DFT results

Within HSE06+SOC, the In0.75Ga0.25As0.6875P0.3125–In0.9375Ga0.0625As0.1875P0.8125 heterointerface grown on InP(001) is found to have a conduction band discontinuity ΔEc (positive if higher in In0.9375Ga0.0625As0.1875P0.8125) of 0.193 eV, a valence band discontinuity ΔEv (positive if higher in In0.75Ga0.25As0.6875P0.3125) of 0.243 eV, a computed Eg(In0.75Ga0.25As0.6875P0.3125) of 0.756 eV and a computed Eg(In0.9375Ga0.0625As0.1875P0.8125) of 1.19 eV.

P63/mmc Ti(10-10) on P42/mnm MgSb2O6(101) was studied in r2SCAN+rVV10, where its minimum interfacial distance equals 1.86 angstrom and its interfacial dipole shift equals -1.11 eV.

hexagonal boron nitride (0001) covered by cubic scandium monoselenide (100) was studied in r2SCAN+rVV10, where its minimum interfacial distance equals 3.56 angstrom and its interfacial dipole shift equals 0.253 eV.

a WSSe/molybdenum diselenide heterobilayer was studied in r2SCAN+rVV10 with HSE06 band edges, where its conduction band discontinuity ΔEc (positive if higher in WSSe) equals 0.492 eV.